DD-r²SCANH gives Sr2LaNbO6 (C2/m, #12) a calculated energy gap of 5.43 eV.